Compound; Symmetry; Case; Theory; Remark; Result
Cu6Fe2GeS8; P-4m2; -; PBEsol+DMFT; not the ground state; "largest lasting moment of a d shell in the paramagnet 2.773 μB; largest instantaneous moment of a d shell 2.958 μB"
Ni6PdIr2Fe3; Pmm2, No. 25; -; PBEsol+DMFT; -; "largest lasting moment of a d shell in the paramagnet 2.620 μB; largest instantaneous moment of a d shell 2.809 μB"
SnVW2S8; Imm2, No. 44; -0.75% (010) biaxial strain; PBEsol+DMFT; -; "largest lasting moment of a d shell in the paramagnet 0.957 μB; largest instantaneous moment of a d shell 1.940 μB; mass enhancement of the quasiparticles 2.077"
ε-titanium monoxide; -; -; PBEsol+DMFT; -; "largest lasting moment of a d shell in the paramagnet 0.040 μB; largest instantaneous moment of a d shell 1.475 μB; mass enhancement of the quasiparticles 1.215"
Cu5Mn; Cmmm, No. 65; -; PBEsol+DMFT; -; "largest lasting moment of a d shell in the paramagnet 3.530 μB; largest instantaneous moment of a d shell 3.660 μB"
Ni2Li7; P-31m, No. 162; -; PBEsol+DMFT; -; "largest lasting moment of a d shell in the paramagnet 0.193 μB; largest instantaneous moment of a d shell 0.939 μB; mass enhancement of the quasiparticles 1.495"
ε-nickel nitride; -; uniaxially strained by -3% along [11-20], zero transverse strain; PBEsol+DMFT; -; "largest lasting moment of a d shell in the paramagnet 0.077 μB; largest instantaneous moment of a d shell 1.071 μB; mass enhancement of the quasiparticles 1.505"
Cu3Sr2O5; Cmmm, No. 65; [100] axis strained uniaxially by -0.8%; PBEsol+DMFT; -; "largest lasting moment of a d shell in the paramagnet 0.330 μB; largest instantaneous moment of a d shell 0.905 μB; mass enhancement of the quasiparticles 2.990"
ZnCu6O8; Fm-3m, No. 225; [111] axis strained uniaxially by -0.5%; PBEsol+DMFT; -; "largest lasting moment of a d shell in the paramagnet 0.387 μB; largest instantaneous moment of a d shell 0.882 μB; mass enhancement of the quasiparticles 2.894"
Ni5PtFeMn; P4/mmm, No. 123; -; PBEsol+DMFT; -; "largest lasting moment of a d shell in the paramagnet 3.514 μB; largest instantaneous moment of a d shell 3.683 μB"
SnNiAu2; R3m, No. 160; +1.8% shear deformation between [1-100] and [0001]; PBEsol+DMFT; -; "largest lasting moment of a d shell in the paramagnet 0.164 μB; largest instantaneous moment of a d shell 0.973 μB; mass enhancement of the quasiparticles 1.456"
NiCo4; Immm, No. 71; -; PBEsol+DMFT; -; "largest lasting moment of a d shell in the paramagnet 0.799 μB; largest instantaneous moment of a d shell 1.617 μB; mass enhancement of the quasiparticles 2.179"
Ni4MnY2As3; P-4m2, No. 115; -; PBEsol+DMFT; -; "largest lasting moment of a d shell in the paramagnet 3.473 μB; largest instantaneous moment of a d shell 3.635 μB"
Al3Ni2; I4/mmm, No. 139; -; PBEsol+DMFT; -; "largest lasting moment of a d shell in the paramagnet 0.020 μB; largest instantaneous moment of a d shell 0.927 μB; mass enhancement of the quasiparticles 1.103"
SnCo2Ni5; I4/mmm, No. 139; -; PBEsol+DMFT; -; "largest lasting moment of a d shell in the paramagnet 1.206 μB; largest instantaneous moment of a d shell 1.734 μB; mass enhancement of the quasiparticles 2.626"
TiC; P63/mmc; at 8 GPa; PBEsol+DMFT; -; "largest lasting moment of a d shell in the paramagnet 0.000 μB; largest instantaneous moment of a d shell 1.468 μB; mass enhancement of the quasiparticles 1.052"